First-principles data

compound & space group & system & functional & remark & result \\
\hline
Ba$_2$SrTaO$_6$ & P2$_1$/c & K-on-Sr substitution (K$_{Sr}$), 1 out of 4 & r²SCAN+SOC & - & density of states within about 0.4 eV of the Fermi level 1.051 states/eV per atom \\
Ag2HgGeS3Te & Cm & (010) surface, 4.0 Å film & HISS & - & calculated band gap 2.88 eV \\
CaTiF6 & R-3m & - & r²SCAN+D3(BJ)-ATM & - & volume 11.9 Å³/atom \\
indium pyrosilicate & C2/m & Li-on-Si substitution (Li$_{Si}$), 1 out of 6 & HSE & - & calculated widest gap near the Fermi level 1.717 eV; calculated gap between filled and empty levels 1.280 eV; net spin moment of the cell 3 μB; largest spin moment on one atom 0.776 μB \\
HfPt4S4Se6 & C2/m & neutral Se vacancy (site 1 of 3), 30-atom cell, from the pure elements & r²SCAN+D3(BJ)-ATM+SOC & doubtful: it includes the strain energy of another functional's geometry & formation energy 2.24 eV \\
ZrTeS$_4$ & C2/m & 2D form, layer count 2 & MS-B86bl & - & electron affinity 4.55 eV \\
HfPd$_2$Au (110) & P4/mmm & 4.8 Å thick layer & HSE12s & doubtful: it includes the strain energy of another functional's geometry & surface energy 1.33 J/m2 \\
CsRb3Au4 & R-3m & - & HSE & - & calculated smallest direct gap 2.031 eV \\